Calculated properties

CoPdTe4 (C2/m); r2SCAN+rVV10; density of states at the Fermi level with spin-orbit coupling: 0.30 per eV per atom